* EuCaO2 (R-3m, rhombohedral): DFT-r2SCAN average volume per atom 15.0 Å3/atom
* SrAg3In2 (P6/mmm), no spin: DFT-r2SCAN average volume per atom 23.5 Å3/atom
* TlCoTi2O6 (P-31m): DFT-r2SCAN average volume per atom 14.6 Å3/atom
* Bi6AuPtBa2 (Fm-3m, cubic): r2SCAN+rVV10 average volume per atom 34.4 Å3/atom
* SbICl2 (Pnma, orthorhombic): r2SCAN+rVV10 average volume per atom 32.9 Å3/atom
* PtLaSi (Imm2, orthorhombic): DFT-r2SCAN average volume per atom 20.9 Å3/atom
* Rb3InSn4 (Cmcm): DFT-r2SCAN average volume per atom 44.0 Å3/atom
* VNaF6 (R-3, rhombohedral): DFT-r2SCAN average volume per atom 12.3 Å3/atom
* GaPd2Mg (Fm-3m, cubic): DFT-r2SCAN average volume per atom 14.9 Å3/atom
* Hf4La2O11 (C2, monoclinic): DFT-r2SCAN average volume per atom 12.8 Å3/atom
* Be2MgH6 (P-1, triclinic): DFT-r2SCAN average volume per atom 9.0 Å3/atom
* Hg6I5Cl (P3m1, trigonal): r2SCAN+rVV10 average volume per atom 35.4 Å3/atom
* Ag2Cs4Te3 (Fmm2, orthorhombic): DFT-r2SCAN average volume per atom 51.8 Å3/atom
* ScRbCsF5 (Pmmm, orthorhombic): DFT-r2SCAN average volume per atom 21.6 Å3/atom
* AlCa3As3 (Pnma, orthorhombic): r2SCAN+rVV10 average volume per atom 24.3 Å3/atom
* CrCoO3 (Pnma, orthorhombic): r2SCAN+U average volume per atom 9.4 Å3/atom
* Ta5Si3B (P63/mcm, hexagonal): DFT-r2SCAN average volume per atom 14.5 Å3/atom
* Mn4LuCaSi4 (P4/mmm, tetragonal): DFT-r2SCAN average volume per atom 16.7 Å3/atom
* FeAgCl6 (P2/m, monoclinic): r2SCAN+U average volume per atom 25.3 Å3/atom
* Co2ThSm4B6 (R-3m, rhombohedral): DFT-r2SCAN average volume per atom 15.5 Å3/atom
* ZnAgLaAs2 (P3m1, trigonal): r2SCAN+rVV10 average volume per atom 22.5 Å3/atom
* Cr5Zr5P5H3 (Pmmn, orthorhombic): DFT-r2SCAN average volume per atom 13.3 Å3/atom
* CaInI3 (Cmcm): r2SCAN+rVV10 average volume per atom 38.8 Å3/atom
* LuAgSn (P-62m): DFT-r2SCAN average volume per atom 22.5 Å3/atom